We ran HSE on YCuTe2 [P63mc] and found that its computed minimum direct energy gap is 1.94 eV.
We ran r²SCAN+U on LiFeTiO4 [P212121] (remark: the magnetic order is undecided) and found that its maximum local magnetic moment is 3.92 μ_B, its μ_0M_s is 0.00 T and its min(E_non-FM) − E_FM is -100 meV per magnetic atom. When LiFeTiO4 (spinel, Fd-3m) is measured, the saturation moment per atom is 0.02 μB (quenched from 1000 °C).
When Li(NH3)Br [Pmn21] is calculated with r²SCAN+rVV10, the heat of formation is -0.9 eV atom⁻¹.
We ran r²SCAN+rVV10 on TcOCl2·2H2O [C2/m] and found that its net spin moment is 0.0 Bohr magnetons per atom.
When K5Co2Fe3O10 [I-42d] is calculated with r²SCAN+U, the volumetric mass density is 3.47 g/cm³ and the energy relative to competing phases is 9 meV/atom.
When Cs2BaEuI6 [R3] is calculated with GGA-PBE, the average volume per atom is 65 Å^3/atom.
We ran r²SCAN on Cs3Fe4(PO4)4 [P1] (remark: the magnetic order is undecided) and found that its net spin moment is 0.0 Bohr magnetons per atom.
When Na3La3SnGe2 [Pmc21] is calculated with r²SCAN, the average volume per atom is 28 Å^3/atom.
We ran r²SCAN on SnO2 [Imm2] and found that its heat of formation is -1.7 eV atom⁻¹. When SnO2 (rutile, P42/mnm) is measured, the formation enthalpy is -138.8 kcal/mol, or -2.006 eV/atom.
We ran HSE on Li6GeCN2 [Imm2] and found that its computed minimum direct energy gap is 2.59 eV.
We ran r²SCAN+rVV10 on NaBrF2 [R-3m] and found that its net spin moment is 0.0 Bohr magnetons per atom.
When NiPb3 [Cmce] is calculated with r²SCAN, the volumetric mass density is 11.52 g/cm³, the energy relative to competing phases is 78 meV/atom, the E_coh per atom is 3.20 eV atom⁻¹ and the DOS at the Fermi level is 0.52 per eV per atom.